Simulation summary

| Crystal | Space group | System | Method | Azimuthally averaged mean surface stress (tensile > 0) [N/m] |
|---|---|---|---|---|
| Ag3MnSc3S8 | R-3m | (01-12) surface, ending in AgMnScS3 (out of AgMnScS4) over S and, on the other side, ending in S (out of AgMnScS4) over S | r2SCAN meta-GGA | -0.4 |